| Crystal | Theory | Remark | Standard deviation over sites of the occupied Kohn-Sham defect level, charge 0 [eV] |
|---|---|---|---|
| O-vacancy defect in a-In-Ga-Zn-O of metal composition In:Ga:Zn = 5:1:3 (atomic) | HISS | a learned potential made the glass; leaves out levels buried in the valence band; some of its traps are shallow in r2SCAN, and may ionise in a larger cell | 0.45 |